Calculated properties

r²SCAN run on Si₂Ti (Fddd), vacancy-assisted zinc migration, occupying the Si lattice site, associated with a missing Si atom, lattice constants in the order c > b > a finished: Bader charge of Zn (in the lowest state) = -0.18 e, magnetic moment of Zn (in the lowest state) = 0.0 μB, relaxation volume (in the lowest state) = 3.2 Å³, shortest Zn-Si distance (in the lowest state) = 2.57 Å, shortest Zn-Ti distance (in the lowest state) = 2.62 Å
HSE06-D3(BJ)//r2SCAN+rVV10 with a CCSD(T) cluster correction run on a-SiO₂ surface with OH coverage of 4.1 nm⁻², etch step (*O)3SiF + SF4(g) → (*O)2SiF2 + *OSF3 (SF4 breaking the Si-O back bond), at the Si atom initially bonded to one F (1.58 Å) and three O (1.60, 1.61, 1.63 Å), 1.60 Å bond cleaved, 1.45 nm² surface cell (remark: r2SCAN+rVV10 missed its lab check on barriers; one patch of a glass that a learned potential made; one site of one small amorphous model; the reference surface relaxed to a lower form; the surface is metastable, as it has a lower form) finished: activation barrier (from the adsorbed state) = 1.05 eV, transition-state energy (relative to the separated reactants) = 0.54 eV, reverse barrier = 0.26 eV, overall barrier (largest rise from any state to a later one) = 1.05 eV
harmonic transition-state theory on rev-vdW-DF2 run on the reaction NH2* → NH* + H* on Rh(111) precovered with 7.9 NH per nm², 1.01 nm² cell (remark: this method missed its lab check on clean surfaces' barriers; the layer rearranges into a higher form than its reference, and a lower one may exist; the barrier may be too high, as the path starts above the reactants' lowest state) finished: log10 of the forward rate constant in s⁻¹ (200 °C) = -0.7, log10 of the forward rate constant in s⁻¹ (300 °C) = 1.7, log10 of the forward rate constant in s⁻¹ (400 °C) = 3.4
ωB97M-V//PBE0-D3(BJ) run on gas-phase reaction Zr(iBu)4 → Zr(iBu)3 + iBu (remark: not checked against measurements) finished: bond dissociation enthalpy at 298 K = 306.1 kJ/mol, Gibbs energy of reaction at 298 K and 1 bar = 245 kJ/mol, Gibbs energy of reaction at 500 K and 1 bar = 201 kJ/mol, Gibbs energy of reaction at 700 K and 1 bar = 157 kJ/mol